Simulation summary

Q: What does r2SCAN molecular dynamics give for one impact of a neutral 5 eV Cl atom on unsupported monolayer h-BN (incident along the normal, aimed at a point 0.1 Å from the highest B atom, on a line that passes 0.10 Å from B at the top and 1.38 Å from N at the top, slab at 0 K) (remark: one trajectory, not a mean)?
A: The greatest depth of the Cl (below the host's highest atom, negative above it) is -1.53 Å, the closest approach of the projectile to any B atom is 1.57 Å, the closest approach of the projectile to any N atom is 2.25 Å, the greatest recoil energy of any of the slab's B atoms is 1.20 eV and the greatest recoil energy of any of the slab's N atoms is 0.86 eV.

Task: estimate the HSE06 on r2SCAN geometries result for an H atom (neighbours Ga at 1.62 Å (which has 2 O), Zn at 1.75 Å (4 O); nearest O at 2.21 and 2.47 Å) at an O vacancy with one H 2.6 Å away (charge -1; as H on metal; the missing O was bonded to 1 In, 1 Ga and 1 Zn; the metals nearest to the vacant site are In at 1.5 Å, Ga at 1.6 Å, Ga at 2.6 Å, Ga at 3.5 Å and Ga at 3.6 Å) in amorphous InGaZnO4 (remark: such values missed their lab check, which had only other elements; a learned potential made the glass; the structure isn't a minimum in HSE06; metals trap two of the electrons, and in HSE06 such forms are almost never as stable as charge +1).
Answer: quadrupole coupling C_Q of ²H 0.080 MHz and field-gradient asymmetry η 0.35

Task: estimate the harmonic transition-state theory on r2SCAN+rVV10//rev-vdW-DF2 result for the reaction AlH(CH3)2* → AlH(CH3)* + CH3* on Al/Cu-terminated θ-CuAl2(101) (remark: the same calculation in rev-vdW-DF2 missed its lab check on barriers; it probably has a faster way to split).
Answer: log10 of the forward rate constant in s⁻¹ (200 °C) 10.3, log10 of the forward rate constant in s⁻¹ (300 °C) 10.6, log10 of the forward rate constant in s⁻¹ (400 °C) 10.8, log10 of the backward rate constant in s⁻¹ (300 °C, per site at unit coverages) 9.7 and log10 of the reaction probability per collision from the gas (300 °C) 0.0

Q: What does PBEsol ΔSCF on r2SCAN+rVV10 geometries give for a C atom (bonded to 2 H and 2 C; one of 2 alike) of intact adsorbed trimethyl(pyrrolidino)silane on adsorbate-free W(110) (at a coverage of 0.88/nm²) (remark: not checked against measurements)?
A: The core-level C 1s binding-energy shift (relative to C bonded to 2 H and 2 C in gaseous SiMe3(NC4H8), after adding the adsorbate-free surface's work function) is -0.09 eV.

Q: What does rev-vdW-DF2 give for the band of the symmetric C-H stretch of CH3 bonded to N (one mode per cell) at the reacting site after the step (O)2Hf(NEtMe)2* + H2O → (O)2Hf(NEtMe)(OH)* + HNEtMe (earlier: Hf(NEtMe)4 binds at O-H and loses NEtMe as HNEtMe, then the grafted group loses NEtMe as HNEtMe to another O-H) on OH-terminated amorphous SiO<sub>2</sub> (4.1 OH nm⁻²) (1.5 nm² supercell) (remark: one small patch, and a learned potential made the glass; the product may have lower forms)?
A: The mean length of the stretching bonds is 1.107 Å.

Q: What does HSE06 give for an adatom of vanadium on free-standing monolayer 2H-WS2 (remark: the carrier is lower when delocalised; such values missed their lab check)?
A: The transition level above valence band (0/-1) is 2.83 eV, the transition level below conduction band (0/-1) is -0.47 eV and the transition level relative to the vacuum level (0/-1) is -3.28 eV.

Task: estimate the ωB97X-D3(BJ) result for the reactant complex of the gas-phase insertion Ru(CH3)Cp(CO)2 + SiCl2 → Ru(SiCl2CH3)Cp(CO)2 (singlet spin state).
Answer: entropy at 298 K and 1 bar relative to the separated reactants -173.8 J/(mol K) and total Hirshfeld charge on the first reactant's atoms 0.26 e

Q: What does r2SCAN give for an In atom (bonded to 5 O; 3.90 Å from the defect) at an O vacancy (charge +2; the missing O was bonded to 3 In; nearest metals In at 2.2 Å, In at 2.4 Å, In at 2.7 Å, Zn at 2.9 Å and In at 3.4 Å) in amorphous ternary oxide containing indium and zinc in a mole ratio of 5 to 1 (remark: not checked against measurements; a learned potential made the glass; without the cell's charged background, about 0.2 eV higher per unit of positive charge; with the core hole its sign may differ)?
A: The initial-state In 1s binding-energy shift (relative to its element's mean in the defect-free film) is 0.04 eV and the initial-state In 1s binding-energy shift (relative to the same atom without the defect) is 0.35 eV.

Q: What does r2SCAN give for an O atom (bonded to 1 In, 1 Ga and 2 Zn; 3.21 Å from the defect) at interstitial H (charge -1; as a hydroxyl; nearest metals Zn at 2.5 Å, Zn at 2.5 Å, In at 2.7 Å, Zn at 2.7 Å and Zn at 2.8 Å) in a-In–Ga–Zn–O with cation ratio In:Ga:Zn = 1:1:4 (remark: such values missed their lab check; a learned potential made the glass; metals trap two of the electrons, and in HSE06 such forms are almost never as stable as charge +1; includes a lasting rearrangement of the glass; the sign means little, as η is near 1)?
A: The quadrupole coupling C_Q of ¹⁷O is 2.20 MHz and the field-gradient asymmetry η is 0.95.

Task: estimate the PBEsol ΔSCF on r2SCAN+rVV10 geometries result for a C atom (bonded to 3 H and C; C-C 1.54 Å; one of 2 alike) of intact adsorbed AlEt3 on surface-hydroxylated m-ZrO<sub>2</sub>(-111) (4.5 OH_br/nm²) (at a coverage of 0.75/nm²) (remark: its lab check passed, but had no case like this; a bond of the surface opens).
Answer: core-level C 1s binding energy (from the vacuum level of the adsorbate-free surface, calibrated to one measured line) 289.12 eV

Q: What does r2SCAN+rVV10 with HSE06 band edges give for the point defect Si<sub>i</sub> in CdTe (remark: a charge may not be stable; a lower state may be missing; the guest may have taken a host atom's site)?
A: The highest stable charge is 4 e.

Task: estimate the rev-vdW-DF2 result for the band of the Si-B stretch of BH3 bonded to Si (one mode per cell) at the reacting site after the step B2H6(g) → BH3* + BH3(g) (at an adatom and the nearest rest atom (bare Si and bare Si)) on clean Si(111)-2×2 with adatoms (1.5 nm² cell) (remark: the product may have lower forms).
Answer: mean length of the stretching bonds 2.025 Å

Task: estimate the HSE06 result for B<sub>Al</sub>-Ga<sub>Al</sub> in AlN (charge +1, spin 1/2, about C1 symmetry, nucleus: Al with 4 N at 1.86 to 1.88 Å, 1.88 Å from the atom with the most spin, the higher in isotropic coupling's size of 2 such) (remark: the isotropic part lacks core polarization).
Answer: principal ²⁷Al hyperfine value (smallest in size) -25.7 MHz, principal ²⁷Al hyperfine value (middle in size) -29.1 MHz and principal ²⁷Al hyperfine value (largest in size) -29.8 MHz

Q: What does r2SCAN+rVV10 give for polar orthorhombic (Pca21) Hf0.5Zr0.5O2 with Er on 6.25% of the cation sites and compensating vacancies on 1.56% of the O sites ((001) film at +2% biaxial strain, one quasi-random Hf15Zr15Er2O63 cell, uniform polarization reversal with the polar and spacer layers swapping roles) (remark: not checked against measurements; the path passes a structure below both polar states; probably an upper bound)?
A: The switching barrier is 20.2 meV per formula unit.

Task: estimate the r2SCAN result for Ti-for-Si substitutional defect at the coincidence heterointerface between C54 TiSi<sub>2</sub>(001) and N-terminated wurtzite AlN(000-1) (substituting on the most compressed Si site, one antisite atom per 0.79 nm², matched at 4:9 surface cells, rotated by 0.1°, AlN strained by 2.5% and 1.9%, with a the shortest axis and c the longest) (remark: not checked against measurements; an idealized interface, with no sites tried inside the AlN).
Answer: segregation energy from a substitutional site in bulk TiSi2 (negative if bound) 0.11 eV

Task: estimate the PBEsol on HSE06 geometries result for the point defect Bi<sub>Si</sub> in sinoite (Si<sub>2</sub>N<sub>2</sub>O) (charge 0, spin 1/2, about C1 symmetry, nucleus: Si with 1 O at 1.63 Å and 3 N at 1.68 to 1.72 Å, 4.67 Å from the atom with the most spin) (remark: the isotropic part lacks core polarization).
Answer: isotropic ²⁹Si hyperfine coupling a 6.74 MHz and axial ²⁹Si hyperfine coupling b (A∥ = a + 2b) -0.65 MHz

Q: What does r2SCAN+rVV10 give for the reaction As(CH3)3(g) → As(CH3)2* + CH3* (dissociative adsorption; As(CH3)2 goes to the As atom and CH3 to the Al atom) at two bonded surface atoms (bare Al and bare As) on clean (110)-oriented AlAs surface (1.36 nm² surface cell) (remark: this method missed its lab check on barriers)?
A: The activation barrier (from the adsorbed state) is 2.02 eV, the transition-state energy (relative to the separated reactants) is 0.64 eV and the reverse barrier is 1.81 eV.

Task: estimate the HSE06 ΔSCF on r2SCAN geometries result for an In atom (neighbours O at 2.13, 2.15, 2.16 and 2.17 Å; H at 1.86 Å; nearest metal In at 3.30 Å; 1.86 Å from the defect) at an O vacancy holding one H (charge -1; as H on metal; the missing O was bonded to 4 In; nearest metals In at 2.0 Å, In at 2.4 Å, Zn at 2.6 Å, In at 2.8 Å and In at 2.8 Å) in a-In–Ga–Zn–O with cation ratio In:Ga:Zn = 10:1:1 (remark: not checked against measurements; a learned potential made the glass; it may ionize in a larger cell; metals trap two of the electrons, and in HSE06 such forms are almost never as stable as charge +1; includes a lasting rearrangement of the glass; without the cell's charged background, about 0.2 eV higher per unit of positive charge).
Answer: core-level In 3d binding-energy shift (relative to its element's mean in the defect-free film) 0.43 eV

Task: estimate the HSE06 on r2SCAN geometries result for an O atom (bonded to 2 In and 1 Ga; 3.99 Å from the defect) at an O vacancy (charge +2; the missing O was bonded to 3 In and 1 Ga; nearest metals In at 2.2 Å, Ga at 2.2 Å, In at 2.3 Å, In at 2.5 Å and In at 3.3 Å) in amorphous In-Ga oxide (In:Ga = 3:1) (remark: such values missed their lab check; a learned potential made the glass; the structure isn't a minimum in HSE06).
Answer: quadrupole coupling C_Q of ¹⁷O 3.92 MHz

Task: estimate the r2SCAN result for a Si dangling bond (backed by three Si, a centre of the Pb family) with added NH2 near the interface of Si(001) surface covered with Si<sub>4</sub>O<sub>5</sub>N<sub>2</sub> (Si side of interface 1, d = 0.9 Å) (remark: one site in one model; shallow levels aren't counted; a lower structure may be missing).
Answer: stable charge across the gap of Si 0.00 e

Q: What does r2SCAN molecular dynamics give for the recoil ejection of HfCl2 from the surface of (-111) facet of monoclinic HfO<sub>2</sub>, bare before replacement of O by 2 Cl at 0.8 nm⁻² (HfCl<sub>2</sub> (bridging ligands included) given a 17.1 eV kick normal to and out of the surface, 5 Hf-O and 3 Cl-Hf bonds to the surface, Hf lying 1.77 Å below the top atom, 1.31 nm² lateral cell, 0 K, one MD run, desorbing fragment = kicked atoms with retained ligands, minus any fragments that broke loose) (remark: may be off, as the trajectory didn't conserve energy well)?
A: The force pulling the departing fragment back (at 167.02 fs) is 3.02 eV/Å, the force pulling the departing fragment back (at 238.08 fs) is 1.38 eV/Å, the force pulling the departing fragment back (at 337.06 fs) is 0.40 eV/Å and the force pulling the departing fragment back (at 457.06 fs) is -0.64 eV/Å.

Q: What does PBEsol on HSE06 geometries give for Ga<sub>As</sub>-Ga<sub>As</sub> in GaAs (charge 0, spin 1, about Cs symmetry, nucleus: As with 4 Ga at 2.45 to 2.47 Å, 3.98 Å from the atom with the most spin) (remark: the ground state is unsure; not a gapped ground state in this method)?
A: The quadrupole coupling eQVzz/h of ⁷⁵As is -7.61 MHz and the net spin on the atom (in its Voronoi cell) is 0.051 electrons.

Task: estimate the rev-vdW-DF2 result for the reaction Ti(CH<sub>3</sub>)Cl<sub>3</sub>(a) + H(a) → TiCl<sub>3</sub>(a) + CH<sub>4</sub>(a) on Si-terminated (111) C54-TiSi<sub>2</sub> precovered to 17.6 H per nm² (1.36 nm² surface supercell) (remark: this method missed its lab check on clean surfaces' barriers; the layer has a lower arrangement that the search missed; the barrier may be far too high, as the path may not begin at the reactant's lowest pose; the surface itself rearranges; the layer rearranges into a higher form than its reference, and a lower one may exist; the search may have missed a lower arrangement of the layer; may include a further rebuilding of the surface).
Answer: energy of the transition state less that on the clean surface, both relative to the gas 0.87 eV

Task: estimate the PBEsol result for the point defect Co<sub>Ge</sub> in Ge (uncharged, spin magnetic moment 1 μ<sub>B</sub>) (remark: from a small supercell, whose images affect the defect strongly).
Answer: distance from Co to Ge (the 3 nearest Ge) 2.28 Å and distance from Co to Ge (the 4th nearest Ge) 2.28 Å